SnAlPt [F4̄3m]; r2SCAN+rVV10; DOS near EF (about ±0.2 eV) 0.316 states/eV per atom; average Fermi velocity 10.47 10⁵ m/s; intraband plasma frequency ωp (isotropic average) 7.255 eV; directionally averaged resistivity–mean free path product 10.71 10⁻¹⁶ Ω m²
Rb₄SSe [P4/mmm]; vdW-DF-cx; calculated direct band gap 1.989 eV